Simulation summary

GGA-PBEsol run on Co (P6_3/mmc), [-12-10] step on the (10-10) surface, (40-41) vicinal slab, no reconstruction, step height 1 layer, terrace width 15.8 Å, short first interlayer spacing on the terrace, lowest-energy step-edge termination (PBEsol), minimum coordination number 8 at Co, evaluated at the Co site of coordination number 9 within 2.92 Å finished: outward displacement from the bulk position normal to the vicinal surface = 0.01 Å, average bond length change relative to bulk = -0.3 %, mean energy of the filled d states (E_F set to zero) = -2.06 eV, magnetic moment on the atom = 1.73 μ_B